| formula | symmetry | system | theory | effective mass of electrons [m₀] |
|---|---|---|---|---|
| akimotoite (MgSiO3) | R-3 | -3% uniaxial strain along [1-100] | DFT (r2SCAN) | 0.41 |
| C₅H₁₂O₄ | I4̄ | 6 GPa | MS-B86bl | 0.79 |
| Ga4Al3N3As4 | Imm2 | - | DFT (r2SCAN) | 0.09 |
| MgHgPb2P4 | I-4 | - | hybrid DFT (HSE06) | 0.03 |